Simulation summary

MgWRh6 (space group P4/mmm, #123), neutral V(Rh) defect (site 1 of 2), 32-atom cell
functional: HSE06 hybrid DFT
density of states within about 0.4 eV of the Fermi energy: 0.555 states/eV per atom

YZnGa5 (space group P4/mmm, #123), neutral V(Ga) defect (11-fold site), 28-atom cell
functional: r2SCAN meta-GGA
density of states within about 0.4 eV of the Fermi energy: 0.334 states/eV per atom

V2W, (10-10)-oriented film, about 11 Å thick ({211} on the underlying cubic axes), with Nb for the outermost V
functional: DFT (PBEsol)
density of states within about 0.2 eV of the Fermi energy: 1.168 states/eV per atom

SrPd2Zn (space group C2/m, #12), neutral Zn(i) defect, 36-atom cell, from the pure elements
functional: PET-OMat-S (machine-learned potential)
ΔEf: 2.0 eV

Cu2HPS4 (space group P1, #1)
functional: PET-OMat-S (machine-learned potential)
cell volume per atom: 17 Å³/atom

SrMg5In2 (space group Immm, #71), Al(In) defect, 1 in 6
functional: HSE06 hybrid DFT
remark: doubtful: it includes the strain energy of another functional's geometry
substitutional energy: 0.4 eV

Te3Se4 (space group C2/m, #12), neutral V(Te) defect (site 2 of 2), 35-atom cell, Te-rich
functional: PET-OMat-S+D3(BJ) (machine-learned potential)
ΔEf: -0.1 eV

Li3BrI2 (space group Imm2, #44)
functional: r2SCANh
calculated width of the largest electronic gap close to EF: 5.465 eV
calculated ε(lowest unoccupied) − ε(highest occupied): 5.465 eV

LuScO2 (space group R-3m, #166), (11-20) slab, 6.9 Å film
functional: r2SCAN+rVV10
surface energy: 1.3 J/m²

Pt11Al5 (space group P2/m, #10), neutral V(Al) defect (next to 2 Al and 10 Pt), 32-atom cell
functional: r2SCAN+SOC
density of states within about 0.4 eV of the Fermi energy: 0.444 states/eV per atom

Co5Pd (space group P4/mmm, #123), (110) slab, 5.4 Å film
functional: r2SCAN meta-GGA
total magnetic moment per atom: 1.7 Bohr magnetons per atom

LuHCl (space group R-3m, #166), 2D sheet, 1 layer
functional: r2SCAN+D3(BJ)
geometric thickness (center to center of the outermost atoms): 5.950 Å
unit-cell edge length a: 3.615 Å

NbOBrI2 (space group C2, #5)
functional: MACE-MPA-0+D3(BJ) (machine-learned potential)
bulk modulus B: 18 GPa

CaNiCN (space group P4/nmm, #129)
functional: DFT (PBEsol)
lowest zone-centre optic mode frequency (negative when imaginary): 148.9 cm-1

MgCd2Zn3Te6 (space group Pmm2, #25), As(Te) defect (site 3 of 6), 1 in 12
functional: HSE06 hybrid DFT
calculated width of the largest electronic gap close to EF: 1.802 eV
calculated ε(lowest unoccupied) − ε(highest occupied): 0.000 eV

gallium tantalate (space group I41md, #109)
functional: DFT (PBEsol)
Debye temperature from elastic constants: 531.8 K